First-principles data

* a-SiO2 (4.1 OH/nm²), band of the antisymmetric C-H stretch of CH3 bonded to O (the higher in wavenumber of 2 such; 3 modes per cell) at the reacting site after the step O-H* + O-Hf(OMe)3* → (O)2Hf(OMe)2* + MeOH (earlier: Hf(OMe)4 monomer binds at O-H and loses OMe as MeOH), A_cell = 1.5 nm²: rev-vdW-DF2 (remark: one small patch, and a learned potential made the glass; the product may have lower forms) mean length of the stretching bonds 1.103 Å